DFT results

- unsupported 5-cation-layer Hf₀.₅Zr₀.₅O₂ (1̄11) slab cleaved from the monoclinic P21/c phase, alternating Hf/Zr layers, 1 substitution(s) of 2 F for one O per 44 Å² cell on each side: r²SCAN+rVV10 (remark: not checked against measurements) mean bond length of O bound to 4 cations (at the face with the higher vacuum level) 2.18 Å, mean Bader charge of O bound to 4 cations (at the face with the higher vacuum level) -1.34 e